DFT results

formula & case & theory & remark & d(Rh–C) at the transition state for the bond being cleaved [Å] & C···O distance in the TS geometry (bond making) [Å] & magnitude of the TS imaginary frequency with the slab atoms held fixed [cm⁻¹] & Q_ads^TS (Bader, net) [e] & ZPE correction to Ea,fwd [eV] \\
\hline
reaction Rh(acac)(cod)* + O* → Rh(acac)* + cyclo[CH(O)CH2CH2CHCHCH2CH2CH]* on Rh(211) precovered with 7.9 O per nm² & 1.78 nm² cell, acac: acetylacetonate, cod: 1,5-cyclooctadiene & rev-vdW-DF2 & the barrier may be too high, as the path starts above the reactants' lowest state; the surface itself rearranges; the layer rearranges into a higher form than its reference, and a lower one may exist; the barrier may be too low, as DFT didn't follow the whole path; a lower path may have been missed; DFT didn't follow the whole path & 2.23 & 2.10 & 384 & -0.29 & -0.11 \\